Within r2SCAN, the (110) surface plane of CrNbO4 (chromium niobate) (P-421m, no. 113) (on: cation) is found to have an adsorption energy of NH3 at a cation site of -1.82 eV.